Computed values

- cubic Fe(111) surface (Fm-3m, #225), 21.6 Å thick film: DFT-PBEsol (remark: doubtful) γ<sub>surf</sub> 3.20 J/m^2 [expt.: Fe (Im-3m): mean surface energy = 1.95 J/m² (in ultra high vacuum or helium)]
- cinnabar-type CdTe(10-10) surface, 13.1 Å thick film: PBE+D3(BJ) (remark: doubtful: it includes the strain energy of another functional's geometry) γ<sub>surf</sub> 0.64 J/m^2
- monoclinic iridium cobalt silicide (IrCoSi<sub>2</sub>) (P2<sub>1</sub>, #4), (001) surface plane, 13.7 Å thick film: SevenNet-l3i5 (machine-learned potential) γ<sub>surf</sub> 1.17 J/m^2
- W2Ni (I4/mmm), (001) surface, 8.3 Å film: DFT-PBE γ<sub>surf</sub> 3.26 J/m^2
- rhombohedral ordered In<sub>0.5</sub>Ga<sub>0.25</sub>Al<sub>0.25</sub>N(11-20) surface (R3m, #160), 6.7 Å thick film: DFT-PBE (remark: doubtful: it includes the strain energy of another functional's geometry) γ<sub>surf</sub> 1.27 J/m^2
- antifluorite Li<sub>2</sub>O(111) surface, 16.0 Å thick film: PBE+D3 (remark: doubtful: it includes the strain energy of another functional's geometry) γ<sub>surf</sub> 1.06 J/m^2
- hexagonal niobium cobalt germanide (NbCo<sub>6</sub>Ge<sub>6</sub>) (P6/mmm, #191), (10-11) surface plane, 11.2 Å thick film: DFT-PBEsol γ<sub>surf</sub> 1.84 J/m^2
- orthorhombic sodium platinum oxide (Na<sub>2</sub>PtO<sub>2</sub>) (Immm, #71), (010) surface plane, 7.0 Å thick film: rVV10 (remark: doubtful: it includes the strain energy of another functional's geometry) γ<sub>surf</sub> 0.88 J/m^2